{"formula": "Ge-Si bond oxidation in an aqueous medium with HO2⁻ as the oxidant (SiGe represented by a Ge(SiH3)(OH)2-SiH3 cluster)", "case": "no further explicit waters, etchant at 1 mol/L, an alternative to the lowest path found, multistep oxidation", "xc": "ωB97M-V/SMD//B3LYP-D4", "remark": "this method missed its lab check; with so few waters the separated reactants lie too high, so the etchant seems too reactive; ωB97M-V's barriers for Ge and SiGe are far above those from measured etch rates", "maximum Gibbs energy rise from the reactants or any minimum to a later transition state at 25 °C [kJ mol⁻¹]": 38.6}
{"formula": "a-Al2O3 (7.2 OH/nm²)", "case": "HfCl4 adsorbed on a full inhibitor layer of butylphosphonic acid (bound by BuPO3H2 + OH* → PC4H10O3* + H2O; 5.4 per nm²), less one molecule per cell,, 1.11 nm² cell", "xc": "transition-state theory on ωB97M-V//r²SCAN+rVV10", "remark": "not checked against measurements; it binds more strongly between the inhibitors; one patch of a glass that a learned potential made; rates may be too high at low temperature; the reference layer relaxed to a lower form; the slab has a lower form; with estimated vibrations", "Arrhenius E_des for intact molecular desorption at 250 °C [eV]": 0.97, "log10[k_des,mol (s⁻¹)] at 150 °C": 5.9, "log10[k_des,mol (s⁻¹)] at 250 °C": 8.2, "log10[k_des,mol (s⁻¹)] at 350 °C": 9.7}
{"formula": "reaction of adsorbed cyclo[CCH(O)CH2CH2CHCH] with adsorbed O to adsorbed cyclo[CCH(O)CH2CHCHCH] and OH on Ru(10-11)", "xc": "harmonic transition-state theory on RPBE//rev-vdW-DF2", "log10 of the site-normalized forward rate constant in s⁻¹ at unit coverages, 200 °C": -0.6, "log10 of the site-normalized forward rate constant in s⁻¹ at unit coverages, 300 °C": 1.8, "log10 of the site-normalized forward rate constant in s⁻¹ at unit coverages, 400 °C": 3.5, "log₁₀(k_−1/s⁻¹), reverse step, per site with θ = 1 for each reacting adsorbate, T = 300 °C": 3.9}
{"formula": "gas-phase reaction InMe2 → InMe + Me", "xc": "ωB97M(2)//PBE0-D3(BJ)", "remark": "not checked against measurements", "bond strength as the dissociation enthalpy at T = 298 K [kJ mol⁻¹]": 111.3}
{"formula": "SiH3SiH2* on NiSi(010) (Ni/Si termination, cell with b < a < c)", "xc": "rev-vdW-DF2", "remark": "an adsorbate has partly split", "shortest Si–Ni bond length between adsorbate and surface [Å]": 2.27, "minimum Si(ads)-Si(surf) bond distance [Å]": 2.28, "shortest H–Ni bond length between adsorbate and surface [Å]": 1.64, "maximum Si-H bond length within the adsorbate [Å]": 1.68, "d_Si–Si of the adsorbed species [Å]": 2.77}
{"formula": "bare wurtzite ZnO(10-10)", "case": "ordered monolayer of the phosphonic acid C18H39O3P (R-PO(OH)2 → RPO3H* + H*, R = octadecyl, H* on a surface anion), 2.98 molecules per nm², 1 per cell", "xc": "rev-vdW-DF2", "remark": "this kind of calculation missed its lab check; such changes were mostly too negative", "surface-dipole contribution to the work function change on coating (vacuum-level step, no band bending) [eV]": -0.56}
{"formula": "bare amorphous InGaZnO4", "case": "Mo atom (in ClMoO2; bonded to 2 O and Cl, and to O of the surface) of reacted MoO2Cl2 (split into ClMoO2 (on Ga and O) and Cl (on Zn)), coverage 0.86 per nm²", "xc": "r²SCAN+rVV10", "remark": "one small patch, and a learned potential made the glass; other products may be lower", "shortest Mo–O bond length [Å]": 1.67, "d_max(Mo–O) [Å]": 1.78, "d(Mo–Cl) [Å]": 2.23, "Mo–O(surf) bond length [Å]": 1.78, "height relative to the topmost heavy atom of the surface before adsorption [Å]": 0.6}
{"formula": "the gas-phase dissociation AlCl(NEtMe) → Al(NEtMe) + Cl", "xc": "CCSD(T)//ωB97X-D3(BJ)", "remark": "not checked against measurements", "bond dissociation energy at 0 K [eV]": 3.29}
{"formula": "monoclinic HfO2", "sg": "P21/c", "case": "Sn on Hf's site next to a vacancy of O, on the O site with 3 Hf neighbours at a mean 2.08 Å, net spin 1 μB at charge +1 and 0 μB at charge 0", "xc": "HSE06 + one-dimensional multiphonon theory", "remark": "one charge is never the lowest (negative U); the host also self-traps holes; such values missed their lab check badly, and real capture can be far faster", "direct multiphonon hole capture cross-section at 300 K, charge state 0 [cm²]": 5.2e-20, "direct multiphonon hole capture cross-section at 150 K, charge state 0 [cm²]": 5.8e-21, "direct multiphonon hole capture cross-section at 450 K, charge state 0 [cm²]": 3.4e-19, "direct multiphonon rate coefficient for hole capture at T = 300 K into the defect with initial charge q = 0 [cm³/s]": 3.4e-13, "apparent activation energy E_σ for hole capture at charge 0, from the cross-section near 300 K [eV]": 0.11}
{"formula": "an adlayer of NH2 on Al/Co-terminated CoAl(110)", "case": "0.91 nm² cell", "xc": "RPBE//rev-vdW-DF2", "remark": "not checked against measurements; the surface itself rearranges; at best metastable in rev-vdW-DF2", "adlayer formation energy per adsorbate at 14.3/nm², with gaseous NH3 and H2 as reference states [eV]": 0.58, "adlayer formation energy per adsorbate at 15.4/nm², with gaseous NH3 and H2 as reference states [eV]": 0.83}
{"formula": "the reaction SiHN(C(CH3)(NCH(CH3)2))(CH(CH3)2)* → iPr-amd* + SiH* on Cu(111)", "case": "iPr-amd: N,N'-diisopropylacetamidinate", "xc": "optB88-vdW//rev-vdW-DF2", "remark": "not checked against measurements", "ΔE_r (each adsorbed species calculated separately) [eV]": 0.32}
{"formula": "Hf0.5Zr0.5O2 in the tetragonal P42/nmc structure with Mn replacing 3.12% of the cations, charge-balanced by vacancies on 1.56% of the O sites", "case": "stress-free, one quasi-random Zr16Hf15MnO63 cell", "xc": "GGA-PBEsol", "remark": "not checked against measurements", "smallest pseudocubic lattice constant [Å]": 5.061, "median of the three pseudocubic lattice parameters [Å]": 5.061, "long-axis lattice parameter of the pseudocubic cell [Å]": 5.163}